DFT results

Within r2SCAN+rVV10, a ferroelectric o-phase (Pca21) ZrO2 (111) layer between two grounded Ru (0001) contacts (6 cation planes thick, hcp Ru strained to fit the film, abrupt single-domain model, polarization counted from cubic fluorite, with 1/2 O removed and 1/2 F added for each outermost cation at its top interface, polarized toward the top interface, at the interface that the polarization points away from) (remark: not checked against measurements) is found to have an areal density of contacts from the film's O to the electrode's Ru of 10.9 per nm², a shortest length of contacts from the film's O to the electrode's Ru of 1.98 Å, a mean length of contacts from the film's O to the electrode's Ru of 2.17 Å, an areal density of contacts from the film's Zr to the electrode's Ru of 32.8 per nm², a shortest length of contacts from the film's Zr to the electrode's Ru of 2.95 Å and a mean length of contacts from the film's Zr to the electrode's Ru of 3.44 Å.

a ferroelectric o-phase (Pca21) HfO2 (111) layer between two grounded Ru (0001) contacts (6 cation planes thick, hcp Ru strained to fit the film, abrupt single-domain model, polarization counted from cubic fluorite, with 1 O added for each outermost cation at its top interface, polarized away from the top interface, at the interface that the polarization points away from) was studied in r2SCAN+rVV10 (remark: not checked against measurements; the film reconstructed here), where its areal density of contacts from the film's O to the electrode's Ru equals 33.4 per nm², its shortest length of contacts from the film's O to the electrode's Ru equals 1.99 Å, its mean length of contacts from the film's O to the electrode's Ru equals 2.04 Å, its areal density of contacts from the film's Hf to the electrode's Ru equals 11.1 per nm², its shortest length of contacts from the film's Hf to the electrode's Ru equals 3.59 Å and its mean length of contacts from the film's Hf to the electrode's Ru equals 3.75 Å.